Simulation summary

At the r²SCAN on HSE06 geometries level, Al on Si's site next to B on C's site in 4H-SiC [P63mc] (4H polytype, charge +1, spin 1/2, on the hexagonal site of Si and the quasi-cubic site of C, about Cs symmetry, nucleus: Si with 3 C at 1.86 to 1.90 Å and 1 B at 1.96 Å, 1.96 Å from the atom with the most spin, mean of 2 alike) (remark: this charge is never the stable one; probably depends on the cell's size; a mean over unlike nuclei or directions; the isotropic part lacks core polarization) shows a ²⁹Si isotropic hyperfine coupling constant of 5.60 MHz and an anisotropic ²⁹Si hyperfine constant b (A∥ = a + 2b) of -5.88 MHz.